DFT results

| crystal | system | method | remark | trap energy ET − Ev in InP band-edge reference, vertical transition -2 → -1 [eV] | relaxation energy after the vertical transition from charge -2 to -1 [eV] | ΔQ (-1/-2) [amu^½ Å] |
|---|---|---|---|---|---|---|
| V_P near the HfO₂/InP(001) interface with In termination | 2.0 Å into the InP from interface 2, the lower cation-terminated (001) face of InP against HfO2, at a site bonded to 4 In | DFT-HSE06 | one site in one model; one charge is only metastable; includes a wider rearrangement of the stack; this method missed its lab check; includes rebonding | 1.37 | 0.45 | 17.1 |